Al1 Co1 Cu1 Ti1 in Pmmm
functional: MACE-MPA-0 (machine-learned potential)
Hill-averaged shear modulus GH: 56.58 GPa
Hill-averaged Young's modulus: 150.7 GPa
polycrystalline Poisson's ratio ν (Hill average): 0.331
longitudinal sound velocity vl (polycrystalline): 5.967 km s⁻¹
isotropic aggregate VS: 2.997 km s⁻¹
Debye temperature from elastic constants: 425.5 K

GaBi in R-3m
functional: DFT-PBE
remark: doubtful: it includes the strain energy of another functional's geometry
energy per atom referenced to the CsCl-type structure: 31.12 meV atom⁻¹

Hf1 O8 Si2 Sn1 in P3m1
functional: MACE-MPA-0+D3(BJ) (machine-learned potential)
lowest zone-center optical phonon frequency (negative if imaginary): -213.0 cm-1

Ag2ZnV2F14 in C2/m
functional: PBE+U
formation energy per atom: -2.41 eV atom⁻¹

NaZnF3 in Pnma, +1.5% biaxial strain in the (001) plane
functional: DFT (r2SCAN)
remark: doubtful
hole conductivity effective mass (directional harmonic mean): 1.631 mₑ

Cu2 Pb1 S4 Zn1 in I-4
functional: r2SCAN+D3(BJ)
remark: doubtful: it includes the strain energy of another functional's geometry
formation energy per atom: -0.52 eV atom⁻¹

Ge1 Mn1 Ni4 O8 in F-43m
functional: PBE+U
maximum site-projected spin moment: 3.750 μ_B

C1 Nb2 Si1 in R-3m, at a pressure of 5 GPa
functional: RPBE
density of states within about 0.2 eV of the Fermi energy: 0.667 states/eV per atom
average band velocity magnitude at EF: 4.730 10⁵ m/s